DFT results

## Fe₄GaIr₂Si (P4̄m2, No. 115)
r²SCAN results
states at the Fermi level: 0.52 per eV per atom

## Ag₂GeTe₄ (I4̄2m, No. 121)
r2SCAN+rVV10 results
states at the Fermi level: 0.77 per eV per atom

## Fe₂Mn (Cmcm, No. 63)
r²SCAN results
states at the Fermi level: 0.30 per eV per atom

## Sb₂SnZr₆ (P6̄2m, No. 189)
r²SCAN results
states at the Fermi level: 0.27 per eV per atom

## Fe2HfSi (Cmcm)
r²SCAN results
states at the Fermi level: 0.48 per eV per atom

## Mo₂TaV₅ (I4/mmm, No. 139)
r²SCAN results
states at the Fermi level: 1.02 per eV per atom

## Cu₂GeNi (I4/mmm, No. 139)
r²SCAN results
states at the Fermi level: 0.34 per eV per atom

## MnPt₈ (Immm, No. 71)
r²SCAN results
states at the Fermi level: 1.10 per eV per atom

## Ge₂NV₄ (Pbam, No. 55)
r²SCAN results
states at the Fermi level: 0.49 per eV per atom

## FrTe₈V₅ (C2/m, No. 12)
r2SCAN+rVV10 results
states at the Fermi level: 0.43 per eV per atom

## TiAu8Al2 (C2/m)
r²SCAN results
states at the Fermi level: 0.32 per eV per atom

## BOTi₃ (Cmcm, No. 63)
r²SCAN results
states at the Fermi level: 0.62 per eV per atom